DFT results

r²SCAN predicts that Al2Ti5N3 in No. 166 has a work of adhesion to Ni(111) by r2SCAN of 4.89 J/m².
r²SCAN+rVV10 predicts that the tetragonal SrMoO4(001)/perovskite GdScO3(100) interface has a work of separation of 1.07 J/m², a shortest distance across of 2.26 Å and an interface dipole of -0.290 eV.
r²SCAN+rVV10 gives Fm-3m TiC(100) on Pm-3m SrTiO3(100) a shortest distance across of 2.04 Å and an interface dipole of 0.264 eV.
r²SCAN+rVV10 gives Cs2GeO2Se in No. 2 a density of 4.65 g/cm³, an energy above competing phases of 18 meV/atom and a cohesive energy of 4.01 eV/atom.
r²SCAN+rVV10 gives the tetragonal SnO2(100)/orthorhombic LaScO3(100) interface a work of separation of 2.35 J/m², a shortest distance across of 2.01 Å and an interface dipole of 1.52 eV.
r²SCAN+rVV10 with HSE06 band edges predicts that trigonal MgO2H2(0001)/cubic InP(111)A, lattice match 2 has a valence offset (film less substrate) of -2.86 eV and a conduction offset (film less substrate) of 2.30 eV.
r²SCAN+rVV10 gives the trigonal SiTe2(01-11)/TiO2(100) (P4_2/mnm) interface a shortest distance across of 1.65 Å and an interface dipole of -0.300 eV.
r²SCAN+rVV10 predicts that La4Cu5Sb8 in No. 99 has a volume of 23.9 Å³ per atom.